Computed values

hybrid DFT (HSE06) gives a Si_Co (q = 0) center in FeCoHfSi₂ (I4̄m2) (simulation box of 25 atoms) a density of states within about 0.4 eV of the Fermi energy of 0.299 states/eV per atom.